Calculated properties

Q: What does WC give for the (100) surface of Ru2CoCuAl2 (Cmmm) (4.1 Å slab)?
A: The net magnetization is 0.47 Bohr magnetons per atom.

Q: What does GGA-PBEsol give for the (001) surface of W2MoSi6 (C222) (6.6 Å slab)?
A: The surface energy is 2.34 J/m^2.

Task: estimate the HSE06@PBE result for an isolated sheet of 1T-hafnium diselenide (P-3m1) (1-layer slab).
Answer: calculated energy band gap 1.30 eV
Measurements on bulk HfSe2 (P-3m1) find a band gap of 1.13 eV.

Q: What does rSCAN give for iridium diselenide (C2/m)?
A: The N(E) within ~0.4 eV of EF is 0.269 states/eV per atom.